Computed values

When a surface In atom (bonded to 2 As, and to 2 O of the adsorbate; 0.7 Å below the adsorbate-free surface's top heavy atom) beside intact adsorbed RuO4 on bare In0.5Ga0.5As(110) surface (0.69 nm⁻² coverage) is calculated with r2SCAN+rVV10 (remark: the alloy is an ordered stand-in; a bond of the surface opens), the shortest bond length In-As is 2.55 Å, the longest bond length In-As is 2.57 Å, the shortest bond length In-O (to the adsorbate) is 2.14 Å and the longest bond length In-O (to the adsorbate) is 2.32 Å.